DFT results

RuHf2Mg3 [P4/mmm] | HSE12+SOC | computed bandgap energy: 0.00 eV
Au2C [P63/mmc], on the lattice of Au2B | HSE | computed bandgap energy: 0.00 eV
Pb3SnSe2S2 [C2/m] | BEEF-vdW | formation energy per atom: -0.57 eV/atom
TlTeS [P1], biaxially strained by +1.5% in the (001) plane | GGA-PBEsol (remark: doubtful) | ⟨ε∞⟩: 17.53 | direction-averaged n(0): 4.187
Mg4SrBa [F-43m] | GGA-PBEsol | room-temperature resistivity: 38.9 micro-ohm cm
Co2Si (dicobalt silicide) [P63/mmc] | PET-OMat-S (machine-learned potential) (remark: without LO-TO splitting) | highest Γ-point phonon frequency: 409 cm⁻¹
ZrScP [P4/nmm], keeping the ScTiP lattice | r²SCAN | room-temperature resistivity: 37.1 micro-ohm cm
Rb2TiBr6 (rubidium hexabromotitanate(IV)) [I4/m] | GGA-PBEsol | volume per atom: 31.3 Å³/atom
AuBa2Si [R3m] | PET-OMAD-S (machine-learned potential) | second-order elastic constant C11: 55.27 GPa | second-order elastic constant C12: 5.56 GPa | second-order elastic constant C13: 0.41 GPa | second-order elastic constant C33: -0.11 GPa | second-order elastic constant C44: -0.04 GPa
Sn2Mo [I4/mcm] | PET-OMAD-S (machine-learned potential) | bulk modulus K: 125 GPa
Ir6Hf3InMg2 [Immm] | r²SCAN | volume per atom: 16.3 Å³/atom
SnHf2N [R3m] | GGA-PBEsol | second-order elastic constant C13: 112.1 GPa | second-order elastic constant C33: 277.0 GPa | second-order elastic constant C44: 93.06 GPa | direction-averaged Drude plasma frequency: 5.305 eV | ab-plane unscreened plasma frequency: 6.039 eV | ħω_p,c: 3.390 eV